DFT results

According to DFT-PBE, ScInN2 (C2/m) (+1.6% uniaxial strain along [001], other dimensions held) (remark: doubtful: the differences between the cells may be largely numerical noise or rounding) has an electron effective mass of 0.15 m0. At the r2SCAN+rVV10 level, 1T-HfSe2 (P-3m1) (+1% biaxial strain in the (0001) plane, other dimensions held) shows an electron effective mass of 0.53 m0. According to PBE+D3(BJ), InGaSe2 (R3m) has an electron effective mass of 0.07 m0. At the GLLB-SC level, a sheet of Sn3Ge5S4Se4 (+2% biaxial strain in its plane) shows an electron effective mass of 0.22 m0. According to MS2, hexagonal KNaBeF4 (P6_3) has an electron effective mass of 0.65 m0. At the DFT-PBE level, Ba2HfZrO6 (P4/mmm) (at 6 GPa) shows an electron effective mass of 0.49 m0. According to DFT-PBEsol, rock-salt AgCl (Fm-3m) (at 4 GPa) has an electron effective mass of 0.25 m0. In experiments on AgCl (Fm-3m) at ambient pressure, the electron mass is 0.431 m_e (polaron mass, cyclotron resonance). At the SCAN level, rhombohedral LuGaAl2O6 (R3) shows an electron effective mass of 0.38 m0.